{"compound": "ScV2Al4", "space_group": "I4/mmm", "system": "at 8 GPa", "method": "PET-OMAD-S (machine-learned potential)", "volume [Å³/atom]": 14.7}
{"compound": "RhCo6Pt", "space_group": "No. 123", "system": "-3% biaxial strain parallel to (100)", "method": "PBEsol", "lattice constant c [Å]": 6.968, "density [g/cm³]": 11.93, "mean distance to the nearest neighbour [Å]": 2.460, "shortest distance from Rh to its first shell of neighbours [Å]": 2.449, "longest distance from Rh to its first shell of neighbours [Å]": 2.554, "strain normal to the (100) plane [%]": 3.497}
{"compound": "MgAgZn2Se4", "space_group": "Ama2", "method": "r²SCAN", "lattice constant a [Å]": 8.111, "lattice constant b [Å]": 8.292, "lattice constant c [Å]": 11.62, "density [g/cm³]": 4.918, "mean distance to the nearest neighbour [Å]": 2.471}
{"compound": "Mn2Zr2CSi2", "space_group": "No. 139", "method": "r²SCAN", "magnetic moment [μB/atom]": 0.88}
{"compound": "C4H12Cl2CoN20", "space_group": "No. 104", "system": "under 4 GPa pressure", "method": "r²SCAN", "change in volume [%]": -12.00}
{"compound": "Sc5RuPd4", "space_group": "No. 123", "method": "HSE06", "calculated band gap [eV]": 0.00}
{"compound": "HgZn5S5Se", "space_group": "No. 156", "method": "Stillinger-Weber (force field)", "elastic constant C44 [GPa]": 24.52, "Poisson's ratio (Hill average)": 0.350, "longitudinal speed of sound in a polycrystal [km/s]": 4.875, "transverse speed of sound in a polycrystal [km/s]": 2.342, "elastic Debye temperature [K]": 283.3}
{"compound": "HfTiCr4", "space_group": "No. 51", "system": "-1.5% uniaxial deformation along [100]", "method": "r2SCAN+rVV10", "density of states within about 0.4 eV of the Fermi level [states/eV per atom]": 0.619, "energy relative to the unstrained cell [meV/atom]": 2.038, "uniaxial stress, positive in tension [GPa]": -3.071}